First-principles data

When Be₁₁Si₇O₂₂N₂ (space group P1) is calculated with r²SCAN, the bulk modulus is 189 GPa.